Computed values

DFT-r2SCAN gives trigonal Sc₂Pd₄In₃ (P3̄m1) a reflectance at 450 nm of 40 %, a reflectance at 550 nm of 42 %, a reflectance at 633 nm of 49 % and a reflectance at 650 nm of 52 %. DFT-r2SCAN predicts that hexagonal Hf₆PtBi₂ (P6̄2m) has a reflectance at 450 nm of 51 %, a reflectance at 550 nm of 53 %, a reflectance at 633 nm of 56 % and a reflectance at 650 nm of 57 %. DFT-r2SCAN predicts that Sc4AsTe2S (P2/m) has a reflectance at 450 nm of 27 %, a reflectance at 550 nm of 31 %, a reflectance at 633 nm of 37 % and a reflectance at 650 nm of 38 %. DFT-r2SCAN predicts that hexagonal ScTa₂B₆ (P6/mmm) has a reflectance at 450 nm of 48 %, a reflectance at 550 nm of 51 %, a reflectance at 633 nm of 53 % and a reflectance at 650 nm of 54 %.